We ran r²SCAN+rVV10 on KBiSnI6 (P312) and found that its average volume per atom is 45.1 Å^3/atom. When MoP4O12 (P-1) is calculated with r²SCAN+U, the average volume per atom is 13.0 Å^3/atom. We ran DFT (r2SCAN) on LaMgIn2 (P4/mmm) and found that its average volume per atom is 26.8 Å^3/atom. When Pd8Pt2Bi (C2/m) is calculated with DFT (r2SCAN), the average volume per atom is 15.7 Å^3/atom. When Fr2CuBrCl6 (I4/mmm) is calculated with r²SCAN+rVV10, the average volume per atom is 30.0 Å^3/atom. We ran DFT (r2SCAN) on La8CoRuPt2 (P2/m) and found that its average volume per atom is 32.6 Å^3/atom. We ran r²SCAN+U on Fr2NpBr6 (Fm-3m) and found that its average volume per atom is 40.1 Å^3/atom. We ran DFT (r2SCAN) on SrBi2TiO6 (R3) and found that its average volume per atom is 14.9 Å^3/atom. We ran DFT (r2SCAN) on Sr2ScAu3Sn4 (P-4m2) and found that its average volume per atom is 25.6 Å^3/atom. We ran DFT (r2SCAN) on Cu4TiTe4 (I-42m) and found that its average volume per atom is 23.8 Å^3/atom. When Ti2Ta4Si3C3 (C2/c) is calculated with DFT (r2SCAN), the average volume per atom is 13.3 Å^3/atom. When SrAuZn2Al (Imm2) is calculated with DFT (r2SCAN), the average volume per atom is 20.8 Å^3/atom. We ran r²SCAN+rVV10 on Na2(HPO3F)2·5H2O (C2/c) and found that its average volume per atom is 9.9 Å^3/atom. We ran DFT (r2SCAN) on Mg6Ir11B5 (Pmm2) and found that its average volume per atom is 13.0 Å^3/atom. We ran DFT (r2SCAN) on MgRu2B2 (P4/mbm) and found that its average volume per atom is 10.6 Å^3/atom. When Ti4Ga2CN (P-3m1) is calculated with DFT (r2SCAN), the average volume per atom is 13.3 Å^3/atom. When CaSc2Se4 (Cmcm) is calculated with DFT (r2SCAN), the average volume per atom is 23.8 Å^3/atom. We ran DFT (r2SCAN) on ThCo2GeC (Cmcm) and found that its average volume per atom is 14.6 Å^3/atom. When ScMoC2 (P6_3/mmc) is calculated with DFT (r2SCAN), the average volume per atom is 11.1 Å^3/atom. When Zr6CrAl2 (P-62m) is calculated with DFT (r2SCAN), the average volume per atom is 21.0 Å^3/atom. When Na2Tl(CO3)(PO4) (P2_1/m) is calculated with DFT (r2SCAN), the average volume per atom is 13.7 Å^3/atom. We ran DFT (r2SCAN) on Ba4AmIr3O12 (C2/m) and found that its average volume per atom is 14.7 Å^3/atom. We ran DFT (r2SCAN) on TiAgAu (P4/nmm) and found that its average volume per atom is 17.0 Å^3/atom. When Ni6PdPt12 (R-3) is calculated with DFT (r2SCAN), the average volume per atom is 14.0 Å^3/atom.